formula & symmetry & method & result \\
\hline
TlKS & Pnma & DD-PBE0 & calculated lowest direct bandgap 2.236 eV \\
AlB2-type TaB$_{2}$ & - & LDA & DOS within ~0.2 eV of E$_{F}$ 0.320 states/eV per atom; avg. Fermi velocity v$_{F}$ 9.024 10⁵ m/s \\
N$_{2}$S$_{3}$O & Cc & HSE06+D3(BJ) & calculated band-gap energy 3.09 eV \\
Ta4IrRhCo2 & Amm2 & PBEsol & formation energy from the elements -0.30 eV atom⁻¹ \\